DFT results

Formula  Case  Functional  Remark  Average reaction energy from zero to this coverage [eV]
S-adsorbed ZrN(100) (θ = 4.8 S/nm², initially adsorbate-free surface)  reaction S(g) → S(surface), 0.84 nm² cell  rev-vdW-DF2//r2SCAN+rVV10  not checked against measurements; a rebuilt layer, which a real surface needn't reach  -4.57